Calculations on SrCd(SO4)2 (P-3) with HSE06 yield a calculated min. direct gap of 6.61 eV and a bandgap calculated with spin–orbit coupling (SOC) of 6.35 eV.